DFT results

[rev-vdW-DF2//r2SCAN+rVV10] SF6 on bare La2O3(0001) in its hexagonal polymorph, associative (non-dissociative) adsorption at 0.83 nm⁻² (remark: not checked against measurements; at best metastable, as a reacted form is lower in r2SCAN+rVV10): adsorption energy (negative if bound) = -0.21 eV
[harmonic transition-state theory on rev-vdW-DF2] reaction Ni(acac)2* → Ni(acac)* + acac* on Ni/Si-terminated NiSi(111) precovered with 7.8 Ni per nm², 1.54 nm² cell, acac: acetylacetonate (remark: this method missed its lab check on clean surfaces' barriers; the surface itself rearranges; DFT didn't follow the whole path; may be too fast, as any rise to the separated fragments isn't counted): log10 of the forward rate constant in s⁻¹ (200 °C) = 5.2, log10 of the forward rate constant in s⁻¹ (300 °C) = 6.7, log10 of the forward rate constant in s⁻¹ (400 °C) = 7.7, log10 of the reaction probability per collision from the gas (300 °C) = 0.0
[HSE06 hybrid DFT] cubic indium oxide, N_O-Ga_In, charge +3, spin 1, on the In site with 6 O at a mean 2.19 Å, about C1 symmetry, nucleus: In with 5 O at 2.08 to 2.17 Å, 2.9 Å from the atom with the most spin (remark: the ground state is unsure): quadrupole coupling eQVzz/h of ¹¹⁵In = 317 MHz, field-gradient asymmetry η = 0.16, net spin on the atom (in its Voronoi cell) = 0.009 electrons, net s spin on the atom (in its PAW sphere) = -0.002 electrons, net p spin on the atom (in its PAW sphere) = 0.001 electrons, net d spin on the atom (in its PAW sphere) = 0.004 electrons
[RPBE] ScSi (scandium monosilicide) [Cmcm], V_Sc-O_i, in a hole beside the vacant site (remark: not checked against measurements): formation energy relative to that of O's most stable site (extreme Sc-rich limit, where a native defect costs no energy) = 5.32 eV, formation energy relative to that of O's most stable site (extreme Si-rich limit, where a native defect costs no energy) = 0.72 eV, formation energy relative to that of O's most stable site (chemical potentials midway between their two extremes) = 2.35 eV
[r2SCAN on HSE06 geometries] alpha-Al2O3 [R-3c], Pd on Al's site, charge -1, spin 1, about C3 symmetry, nucleus: O with 4 Al at 1.85 to 1.99 Å, 4.77 Å from the atom with the most spin, mean of 3 alike: quadrupole coupling eQVzz/h of ¹⁷O = 2.67 MHz, net spin on the atom (in its Voronoi cell) = 0.006 electrons
[r2SCAN on HSE06 geometries] h-boron nitride [P63/mmc], Mg_B-C_B, at the measured lattice, charge +1, spin 1/2, about C1 symmetry, nucleus: B with 3 N at 1.43 to 1.46 Å, 1.43 Å from the atom with the most spin (remark: in a test radical the isotropic part was over 25% off the all-electron value): isotropic ¹¹B hyperfine coupling a = -11.2 MHz, axial ¹¹B hyperfine coupling b (A∥ = a + 2b) = 4.92 MHz
[r2SCAN+rVV10] initially bare Nb(110), after adsorbing 6.5 H per nm², 0.92 nm² cell: number of broken back bonds in the cell = 0
[DD-RSH-CAM] InAl7N8 [Cm], Sr on Al's site, an ordered alloy, on the 2a site with 4 N neighbours at a mean 1.91 Å: distance from the Sr atom to its nearest neighbour, N (charge -1) = 2.31 Å, displacement of the Sr atom from the lattice site (charge -1) = 0.06 Å
[optB88-vdW//rev-vdW-DF2] cyclo[CH(O)CHCHCHCHCH]* + O* → cyclo[CCHCHCH(O)CHCH]* + OH* on Ir(100) (remark: the same calculation in rev-vdW-DF2 missed its lab check; the barrier may be too low, as DFT didn't follow the whole path; a lower minimum lies just before the saddle): activation barrier from the separately adsorbed reactants = 1.32 eV
[rev-vdW-DF2] the reaction Mo((CH3)3CN)2(N(CH3)2)2* → Mo((CH3)3CN)2(CH3NCH2)(N(CH3)2)* + H* on Si-terminated tetragonal MoSi2(112) precovered with 4.8 H per nm², 1.65 nm² cell (remark: the barrier may be far too high, as the path may not begin at the reactant's lowest pose; the surface itself rearranges; the layer rearranges into a higher form than its reference, and a lower one may exist): C-H distance in the transition state (breaking bond) = 1.71 Å, magnitude of the transition state's imaginary frequency (rigid slab) = 563 cm-1, net Bader charge on the adsorbate in the transition state = -2.04 e, zero-point correction to the forward barrier = -0.08 eV
[ωB97M-V//ωB97X-D3(BJ)] gaseous La(iPr-fmd)3, name: tris(N,N'-diisopropylformamidinato)lanthanum: N 2p share of the orbital emptied by vertical ionization = 85 %, C 2p share of the orbital emptied by vertical ionization = 8 %, root-mean-square radius of the orbital emptied by vertical ionization = 1.9 Å
[RPBE on rescaled r2SCAN geometries] TiSi2 (titanium disilicide) [Fddd], substrate-free layer, 1.07 nm thick, parallel to the (001) plane, a shortest and c longest, 5 atomic planes, 5.1 ordered Cl adatoms per nm² on the top side, I ∥ [100] at 300 K (remark: not checked against measurements; for the clean film: functionals differ widely on its moments): ratio to the clean film's ballistic conductance (along the same crystal direction) = 0.836
[HSE06 hybrid DFT] monoclinic gallium oxide, V_Ga-In_Ga, charge -1, spin 1, on the Ga site with 4 O at a mean 1.84 Å and the Ga site with 6 O at a mean 2.00 Å, about Cs symmetry, nucleus: Ga with 6 O at 1.91 to 2.09 Å, 1.98 Å from the atom with the most spin, mean of 2 alike (remark: the isotropic part lacks core polarization): principal ⁶⁹Ga hyperfine value (smallest in size) = -42.0 MHz, principal ⁶⁹Ga hyperfine value (middle in size) = -42.3 MHz, principal ⁶⁹Ga hyperfine value (largest in size) = -42.8 MHz
[r2SCAN+rVV10//rev-vdW-DF2] chlorine transfer from adsorbed SiClN(C(CH3)(NCH3))(CH3) to the Co/Si-terminated CoSi2(110) surface leaving adsorbed SiN(C(CH3)(NCH3))(CH3) (remark: the same calculation in rev-vdW-DF2 missed its lab check; the saddle is mainly another motion than the bond's breaking): activation barrier from the adsorbed reactant = 1.04 eV
[r2SCAN meta-GGA] an extra Ru atom in amorphous La2Hf2O7, charge +4, mean over cells' lowest sites (remark: a learned potential made the glass): Bader charge of Ru = 1.69 e, net spin moment = 2 μB
[rev-vdW-DF2] α-cristobalite SiO2(101) surface with 4.9 single silanol groups per nm², band of the torsion of OH bonded to Si (mixed with the bend of MoH bonded to two N and O; the 2nd highest in wavenumber of 3 such; one mode per cell) at the reacting site after the step O-Mo(NMe2)3* → O-MoH(NMe2)2* + MeN=CH2 (earlier: Mo(NMe2)4 binds at O-H and loses NMe2 as HNMe2), A_cell = 1.6 nm² (remark: not checked against measurements; the product may have lower forms): infrared intensity (per cell, field normal to the surface) = 0.7 km/mol
[ωB97M(2) with measured sublimation enthalpies and rev-vdW-DF2's formation energy of the solid] reaction TaH3Cp2(g) + 2/3 Si3H8(g) → TaSi2(s) + 2 CpH(g) + 19/6 H2(g) (remark: the same calculation in ωB97M-V missed its lab check): reaction enthalpy at 298 K = -0.26 eV
[r2SCAN+rVV10] hydroxylated m-ZrO2(-111) (4.5 μ-OH per nm²), band of the Zr-O stretch of O bonded to Hf and Zr (mixed with the antisymmetric Zr-O stretch of O bonded to Hf and three Zr; one mode per cell) at the reacting site before the step O-H* + O-HfCl3* → (O)2HfCl2* + HCl (earlier: HfCl4 binds at O-H and loses Cl as HCl), A_cell = 1.3 nm² (remark: such values missed their lab check in r2SCAN+rVV10; less sure, as it couples to atoms that were held): harmonic wavenumber = 591 cm-1, harmonic wavenumber with D in place of H = 591 cm-1
[PBE0-D3(BJ) on r2SCAN+rVV10 geometries] amorphous SiN:H containing 20 at.% hydrogen (modeled as Si44N62H26), one N2 molecule, at one cell's bottleneck, in a ring of 10 Si and 10 N atoms, centred 1.68 Å from the nearest atom of the undisturbed glass, closest contact N to H 2.06 Å (remark: not checked against measurements; the glass is a bond-switching model; for the intact gas, which may also react with the glass): barrier to permeation (highest point of the easiest path through the glass, relative to the free gas) = 1.09 eV, barrier to diffusion (highest point of the easiest path through the glass, relative to the lowest site) = 1.49 eV
[HSE06 on r2SCAN+rVV10 geometries] polar orthorhombic (Pca21) Hf0.5Zr0.5O2 with Sc on 12.5% of the cation sites and Mo on 6.25% of the cation sites, stress-free, one quasi-random Hf13Zr13Sc4Mo2O64 cell, uniform polarization reversal with oxygen crossing the cation planes, through Pbcm (remark: not checked against measurements): switching barrier = 192.5 meV per formula unit
[HSE06 on r2SCAN geometries] amorphous 3:2:1 indium-gallium-zinc oxide, Ga atom (bonded to 5 O; 3.58 Å from the defect) at interstitial H (charge -1; as H on metal; nearest metals In at 1.8 Å, Ga at 2.0 Å, Zn at 2.0 Å, Ga at 2.8 Å and Ga at 3.1 Å) (remark: such values missed their lab check; a learned potential made the glass; usually not the lowest form at this charge): quadrupole coupling C_Q of ⁷¹Ga = 22.6 MHz
[r2SCAN+rVV10] acetylacetone (enol) adsorbed on Pt(111), with a quarter layer of O in fcc hollows (2×2), associative (non-dissociative) adsorption at 0.94 nm⁻² (remark: not checked against measurements; a bond of the surface opens): adsorption energy (negative if bound) = -1.57 eV
[transition-state theory with Eckart tunneling on PW6B95-D3(BJ)//ωB97X-D3(BJ)] vapor-phase conversion of TaI5 to Ta(N(CH3)2)I4 by protonolysis with HN(CH3)2 (byproduct HI) (remark: the same calculation in ωB97M-V missed its lab check on rates; part of the path wasn't followed, so the barrier may be higher): log10 of the rate constant in cm³ molecule⁻¹ s⁻¹ (100 °C, high-pressure limit) = -18.4, log10 of the rate constant in cm³ molecule⁻¹ s⁻¹ (200 °C, high-pressure limit) = -17.8, log10 of the rate constant in cm³ molecule⁻¹ s⁻¹ (300 °C, high-pressure limit) = -17.3, log10 of the rate constant in cm³ molecule⁻¹ s⁻¹ (400 °C, high-pressure limit) = -17.0
[transition-state theory on PBEsol with r2SCAN+rVV10's prefactor] Sn monomer at a close-packed step on Mo(110) (remark: the same calculation in r2SCAN+rVV10 missed its lab check on barriers): rate per path of hopping along the step's foot (25 °C) = 570000 s⁻¹, rate per path of hopping along the step's foot (100 °C) = 1.2e+07 s⁻¹, rate per path of hopping along the step's foot (250 °C) = 3.6e+08 s⁻¹, rate per path of hopping along the step's foot (400 °C) = 2.4e+09 s⁻¹